First-principles data

| Crystal | Case | Functional | Remark | Result |
|---|---|---|---|---|
| step c-[CH₂CH₂CH₂CH₂CH₂CH₂CH₂CH](ad) → c-[CH₂CH₂CH₂CH₂CH₂CH₂CHCH](ad) + H(ad) on the Si-terminated (011) facet of PtSi (b < a < c) | - | RPBE//rev-vdW-DF2 | - | activation energy (E_a) relative to the adsorbed reactant state 1.43 eV |
| CHCH₂CHC(ads) → CCH₂CHC(ads) + H(ads) on the Ru(0001) surface | - | RPBE//rev-vdW-DF2 | - | activation energy (E_a) relative to the adsorbed reactant state 0.24 eV |
| reaction C2* → 2 C* on Al/Sc-terminated Al3Sc(111) precovered with 13.8 Al per nm² | surface cell area 1.16 nm² | r²SCAN+rVV10//rev-vdW-DF2 | the same calculation in rev-vdW-DF2 missed its lab check on clean surfaces' barriers | activation energy (E_a) relative to the adsorbed reactant state 0.31 eV; reverse barrier height, E_b,rev, from products at infinite separation on the surface 1.53 eV; transition-state energy relative to that on the clean surface, both referenced to the gas phase -0.59 eV |
| fragmentation of surface-bound CHC into surface-bound CH and a carbon adatom on the nickel-terminated (100) face of delta-Ni₂Si (axes chosen so that b < a < c) | - | optB88-vdW//rev-vdW-DF2 | the same calculation in rev-vdW-DF2 missed its lab check | activation energy (E_a) relative to the adsorbed reactant state 2.02 eV |